Calculated properties

## cubic BaTaO3 (Pm-3m), biaxially strained by +2% in the (111) plane
r2SCAN results
density of states within about 0.2 eV of the Fermi level: 0.241 states/eV per atom
energy relative to the unstrained cell: 10.07 meV/atom
mean in-plane stress, positive in tension: 6.047 GPa